Q: What does PBE0@PBE give for a nanosheet of GeP (germanium phosphide) (strained +0.5% along both in-plane axes)?
A: The ionization potential is 6.36 eV.

Q: What does PBE0@PBE give for a sheet of Hf3S4Se2 (-0.5% uniaxial strain in its plane, at right angles to a shortest lattice vector)?
A: The ionization potential is 6.81 eV.

Q: What does PBE give for a nanosheet of SnSe (tin(II) selenide) (strained +2.4% along both in-plane axes)?
A: The ionization potential is 4.66 eV.

Task: estimate the HSE06@PBE result for a sheet of MgCdCl4.
Answer: ionization potential 8.92 eV

Q: What does HSE06 give for a nanosheet of SnSSe (remark: doubtful)?
A: The ionization potential is 6.94 eV.

Q: What does HSE06 give for a sheet of SnGeSe2 (-1% uniaxial strain along a shortest lattice vector) (remark: doubtful: the k-points may have missed a band edge, or a crossing of bands)?
A: The ionization potential is 5.07 eV.

Task: estimate the HSE06@PBE result for a nanosheet of GaSe (gallium(II) selenide) (strained +0.8% along both in-plane axes).
Answer: ionization potential 6.28 eV

Q: What does r²SCAN give for a sheet of Ga4TeSeS2 (+1% biaxial strain in its plane) (remark: doubtful)?
A: The ionization potential is 5.96 eV.

Q: What does HSE06 give for a sheet of MgO?
A: The ionization potential is 5.98 eV.

Q: What does HSE06@PBE give for a nanosheet of Mo$_{2}$SSe$_{3}$ (strained +1.6% along both in-plane axes) (remark: doubtful)?
A: The ionization potential is 5.79 eV.

Task: estimate the HSE06@PBE result for a sheet of WMo3O12 (remark: doubtful).
Answer: ionization potential 9.67 eV

Task: estimate the PBEsol result for a nanosheet of SnPt$_{2}$S$_{2}$Te$_{3}$Se (uniaxial strain ε$_{xx}$ = -2.4%, x ∥ shortest lattice vector) (remark: doubtful).
Answer: ionization potential 5.22 eV

Task: estimate the PBE result for a nanosheet of GeBi$_{2}$Te$_{4}$ (uniaxial strain ε$_{xx}$ = +1%, x ∥ shortest lattice vector) (remark: doubtful).
Answer: ionization potential 4.64 eV

Task: estimate the PBE result for a sheet of WTiMoS6.
Answer: ionization potential 6.12 eV

Task: estimate the PBEsol result for a sheet of ZrSe2 (on the lattice of PtSe2).
Answer: ionization potential 5.42 eV

Task: estimate the PBE result for a sheet of WMoSe4 (+3% biaxial strain in its plane).
Answer: ionization potential 5.33 eV

Q: What does revPBE give for a sheet of PbMnCl2I2?
A: The ionization potential is 5.75 eV.

Q: What does PBE+SOC give for a nanosheet of SnSb$_{2}$Te$_{4}$ (strained +2% along both in-plane axes)?
A: The ionization potential is 4.90 eV.

Q: What does PBEsol give for a nanosheet of Sb$_{2}$S$_{3}$ (antimony(III) sulfide) (strained -1.5% along both in-plane axes)?
A: The ionization potential is 5.32 eV.

Q: What does LDA give for a nanosheet of SnBiSbTe$_{4}$?
A: The ionization potential is 5.30 eV.

Q: What does r2SCAN+rVV10 give for a nanosheet of Bi$_{5}$SbTe$_{9}$ (strained -0.5% along both in-plane axes)?
A: The ionization potential is 5.39 eV.

Q: What does PBEsol give for a nanosheet of PbSe (lead(II) selenide) (in-plane uniaxial ε = -0.5%, ⊥ shortest lattice translation)?
A: The ionization potential is 4.39 eV.

Task: estimate the PBEsol result for a nanosheet of Hf$_{4}$TiSe$_{10}$ (strained +2% along both in-plane axes).
Answer: ionization potential 5.53 eV

Q: What does PBE give for a nanosheet of GeSe (germanium monoselenide) (uniaxial strain of +2.25% parallel to the shortest primitive vector, no Poisson relaxation)?
A: The ionization potential is 4.72 eV.